Calculated properties

Formula  Symmetry  Case  Functional  Result
Pt6STe5  Cm  +3.6% shear strain between [100] and [010]  PET-OMat-S (machine-learned potential)  E<sub>strain</sub> 2.943 meV per atom; shear stress 1.158 GPa
alpha-quartz SiO2  P3121  -1% uniaxial strain along [0001]  DFT (PBEsol)  E<sub>strain</sub> 0.503 meV per atom; uniaxial stress (tension positive) -0.911 GPa